LiC [Immm], neutral C interstitial, 32-atom cell, C-rich | r²SCAN (remark: doubtful: it includes the strain energy of another functional's geometry) | formation enthalpy 2.1 eV
tetragonal TaAs(100) slab [I41md, #109], 6.9 Å slab | GGA-PBE | γ_surf 2.2 J/m^2